DFT results

With r²SCAN+rVV10, we obtain for a free-standing (100) film of 8 cation layers cut from non-polar orthorhombic (Pbcn) ZrO2 (indexed on a 5.0 × 5.6 × 5.2 Å cell, bare) (remark: not checked against measurements; the Pbcn crystal isn't quite a minimum; it may have no barrier to the lower form; only metastable) a surface excess stress parallel to the cell edge of length 5.18 Å (positive values indicate tension) of 2.89 N/m, a diagonal component of the surface stress tensor perpendicular to the 5.18 Å lattice vector (tension taken as positive) of 11.92 N/m and an absolute in-plane shear surface stress parallel to the 5.18 Å cell edge of 0.00 N/m.